We ran ωB97M-V//r2SCAN+rVV10 on the reaction [C6H6N]* + LaCp3 → C5H5* + [C6H6N]La(C5H5)2 (LaCp3 = tris(cyclopentadienyl)lanthanum) at a full inhibitor layer of aniline (bound by aniline + OH* → C6H6N* + H2O; 4.2 per nm²) on a-HfO$_{2}$ with a surface OH coverage of 6.7 per nm² (1.19 nm² cell) (remark: not checked against measurements; one patch of a glass that a learned potential made) and found that its reaction energy from the separated reactants to the adsorbed products is 0.36 eV and its ΔE, separated reactants → separated products is 2.03 eV.

We ran r2SCAN+rVV10 on the reaction MoO2Cl2 → MoO2Cl* + Cl* at a full inhibitor layer of octylphosphonic acid (bound by OctPO3H2 → PC8H18O3* + ½ H2; 5.0 per nm²) on clean (100)-oriented TiN surface (1.78 nm² cell) (remark: not checked against measurements) and found that its reaction energy from the separated reactants to the adsorbed products is -0.07 eV.